First-principles data

compound; symmetry; system; expt.; theory; remark; electron band mass [m0]
6H-silicon carbide; P63mc; -2.4% (11-20) biaxial strain; unstrained SiC (6H, P63mc): electron mass 0.61 m_e; GFN1-xTB (tight binding); -; 0.58
ordered Sn0.5Si0.5O2; I41md; under biaxial strain of +2.4% in the (001) plane, other dimensions fixed; -; DFT-PBEsol; -; 0.26
MgZnO2; R-3m; +3.6% shear strain between [11-20] and [1-100]; -; DFT-PBEsol; -; 0.26
cubic perovskite caesium cadmium bromide; Pm-3m; -; -; DFT-PBEsol; -; 0.14
MoWS2Se2; Cm; -; -; r2SCAN+rVV10; -; 0.65
h-boron nitride; P63/mmc; -0.8% strain applied along the [11-20] axis; -; rev-vdW-DF2; doubtful: the cell may not be fully relaxed; 0.52
Zn3Mg3SSe5; Cm; +2.25% (001) biaxial strain; -; DFT (r2SCAN); -; 0.17
TiSi2O6; C222; -; -; mBJ; doubtful; 6.44
ordered Sn0.5Ge0.5O2; P-421m; -; -; AM05; -; 0.15
LaScO3 (lanthanum scandate); P-3m1; -; -; AM05; -; 1.69
KAlF4; I-4m2; -; -; DFT (LDA); -; 0.58
quartz-type germania; -; -; -; DFT-PBE; -; 0.41
Li2SbNbO6; R3; -; -; DFT-PBEsol; -; 0.74
ordered AlAs0.875Sb0.125; Pm; -; -; DFT (r2SCAN); doubtful; 0.30
Zn2GeSiN4; P21; -3% (001) biaxial strain; -; DFT-PBEsol; -; 0.28
SnPbK2Cl6; P4/mmm; -; -; DFT (r2SCAN); -; 0.24